Crystal	Symmetry	Method	Formation energy [eV per atom]
Sc4InGaN2	P-6m2	HSE06 hybrid DFT	-1.31